First-principles data

| formula | symmetry | system | functional | remark | result |
|---|---|---|---|---|---|
| face-centered cubic Pd | - | (1 1 1) surface, 6.7 Å thick film | RPBE | - | average DOS within approximately ±0.2 eV of the Fermi level 2.355 states/eV per atom |
| TaVRu2 | P4/mmm, #123 | (1 1 0) surface, 6.2 Å thick film | rSCAN | - | average DOS within approximately ±0.2 eV of the Fermi level 0.953 states/eV per atom |
| GaAlSb2 | Cm, #8 | (0 1 0) surface, 5.6 Å thick film | DFT-PBE | - | average DOS within approximately ±0.2 eV of the Fermi level 0.363 states/eV per atom |
| PdSn4 | Ccce | (001) surface, 9.8 Å film | revPBE | - | average DOS within approximately ±0.2 eV of the Fermi level 0.606 states/eV per atom |
| HfPtGe2 | Pmn21 | (100) surface, 7.6 Å film | r²SCAN+rVV10+SOC | - | average DOS within approximately ±0.2 eV of the Fermi level 0.497 states/eV per atom |
| vulcanite (CuTe) | - | two-dimensional crystal, 1 layer thick | vdW-DF-cx | - | average DOS within approximately ±0.2 eV of the Fermi level 0.313 states/eV per atom |
| Au2Cu3 | C2/m, #12 | (0 0 1) surface, 11.1 Å thick film | DFT-PBEsol | - | average DOS within approximately ±0.2 eV of the Fermi level 0.307 states/eV per atom |
| Ga3Ge2 | R-3m, #166 | - | DFT (r2SCAN) | - | average DOS within approximately ±0.2 eV of the Fermi level 0.403 states/eV per atom |
| ScVMnCo | P4mm, #99 | (1 1 0) surface, 6.2 Å thick film | DFT-PBEsol | doubtful | average DOS within approximately ±0.2 eV of the Fermi level 1.290 states/eV per atom |
| CrB-type CaSi | - | (0 0 1) surface, 3.9 Å thick film | r²SCAN+D3(BJ) | - | average DOS within approximately ±0.2 eV of the Fermi level 1.145 states/eV per atom |
| NbMn | R-3m, #166 | (10-10) surface, 3.4 Å thick film | DFT-PBE | doubtful | average DOS within approximately ±0.2 eV of the Fermi level 1.323 states/eV per atom |
| Co2ZrSi2 | I4/mmm | - | DFT-PBEsol | - | average DOS within approximately ±0.2 eV of the Fermi level 0.507 states/eV per atom |
| fcc Cu | - | (1 1 1) surface, 8.3 Å thick film | PW91 | - | average DOS within approximately ±0.2 eV of the Fermi level 0.332 states/eV per atom |
| Rb2OsBr6 | Fm-3m | (111) surface, 11.9 Å film | DFT (r2SCAN) | - | average DOS within approximately ±0.2 eV of the Fermi level 0.481 states/eV per atom; degree of spin polarisation around E_F -100 %; largest local magnetic moment (spin contribution) 1.247 μB |
| SrPd2BiP | I4mm, #107 | (1 1 0) surface, 4.4 Å thick film | DFT (r2SCAN) | - | average DOS within approximately ±0.2 eV of the Fermi level 0.511 states/eV per atom |
| CrNbC2 | P-6m2 | (11-20) surface, 5.8 Å film | DFT-PBE | doubtful | average DOS within approximately ±0.2 eV of the Fermi level 0.906 states/eV per atom |
| LaAgCoGe2 | I-4m2, #119 | - | DFT-PBEsol | - | average DOS within approximately ±0.2 eV of the Fermi level 0.743 states/eV per atom; degree of spin polarisation around E_F -48.13 %; largest local magnetic moment (spin contribution) 1.208 μB |
| Ti2Pd3 | Cmcm, #63 | (0 0 1) surface, 6.8 Å thick film | DFT-PBE | - | average DOS within approximately ±0.2 eV of the Fermi level 0.970 states/eV per atom |
| WMo | Cmmm | (010) surface, 4.5 Å film | DFT (r2SCAN) | - | average DOS within approximately ±0.2 eV of the Fermi level 0.936 states/eV per atom |
| HfZrN2 | P-6m2, #187 | - | optB88-vdW | - | average DOS within approximately ±0.2 eV of the Fermi level 0.266 states/eV per atom |
| WGeSi | Cmcm, #63 | (0 1 0) surface, 12.1 Å thick film | DFT-PBE | - | average DOS within approximately ±0.2 eV of the Fermi level 0.519 states/eV per atom |
| δ′-Ti2N | - | (0 0 1) surface, 4.4 Å thick film | DFT-PBE | - | average DOS within approximately ±0.2 eV of the Fermi level 0.566 states/eV per atom |
| CoCu | P-6m2, #187 | (11-20) surface, 6.2 Å thick film | DFT-PBE | - | average DOS within approximately ±0.2 eV of the Fermi level 1.079 states/eV per atom; degree of spin polarisation around E_F -71.85 %; largest local magnetic moment (spin contribution) 1.893 μB |
| TiWC2 | R-3m, #166 | (11-20) surface, 7.6 Å thick film | revPBE | - | average DOS within approximately ±0.2 eV of the Fermi level 0.496 states/eV per atom |
| Fe3Ni2 | R-3m, #166 | (0001) surface, 8.1 Å thick film | DFT (r2SCAN) | - | average DOS within approximately ±0.2 eV of the Fermi level 0.987 states/eV per atom; degree of spin polarisation around E_F -73.84 %; largest local magnetic moment (spin contribution) 3.257 μB |
| bcc K | - | (1 1 0) surface, 3.7 Å thick film | DFT (LDA) | - | average DOS within approximately ±0.2 eV of the Fermi level 0.740 states/eV per atom |
| FeNiB2 | Pmn21 | (100) surface, 6.1 Å film | DFT-PBE | doubtful | average DOS within approximately ±0.2 eV of the Fermi level 0.474 states/eV per atom |
| BeTa2 | I4/mcm | (101) surface, 5.7 Å film | DFT-PBEsol | - | average DOS within approximately ±0.2 eV of the Fermi level 1.145 states/eV per atom |
| TaMoCN | P3m1 | - | DFT-PBE | - | average DOS within approximately ±0.2 eV of the Fermi level 0.277 states/eV per atom; mean magnitude of the group velocity on the Fermi surface 3.595 10⁵ m/s |
| TaNbC2 | P-6m2, #187 | (11-20) surface, 9.2 Å thick film | DFT (LDA) | - | average DOS within approximately ±0.2 eV of the Fermi level 0.357 states/eV per atom |
| TiC | - | (001) film, about 13 Å thick, with Zr for the outermost Ti | DFT-PBE | - | average DOS within approximately ±0.2 eV of the Fermi level 0.196 states/eV per atom |
| Li4NiPdAs4 | C2/m, #12 | (1 0 0) surface, 12.6 Å thick film | DFT-PBEsol | - | average DOS within approximately ±0.2 eV of the Fermi level 0.207 states/eV per atom |